DFT results

Calculations on the reaction [C6H6N]* + Ru(tmm)(CO)3 → [C6H6N]Ru(tmm)(CO)2* + CO (Ru(tmm)(CO)3 = tricarbonyl(trimethylenemethane)ruthenium) at a full inhibitor layer of aniline (bound by aniline + OH* → C6H6N* + H2O; 4.5 per nm²) on amorphous Al2O3 with 7.2×10¹⁴ OH/cm² (1.11 nm² surface unit cell, gas-phase pressure of 10 Pa) with transition-state theory on HSE06-D3(BJ)//r2SCAN+rVV10 (remark: not checked against measurements; from a constrained structure, not a true saddle; one patch of a glass that a learned potential made; the final products' energy is unknown; the slab has a lower form; with estimated vibrations) yield a log10 of the net rate per site in s⁻¹, ignoring competing reactions (150 °C) of -84.4, a log10 of the net rate per site in s⁻¹, ignoring competing reactions (250 °C) of -68.6 and a log10 of the net rate per site in s⁻¹, ignoring competing reactions (350 °C) of -57.8.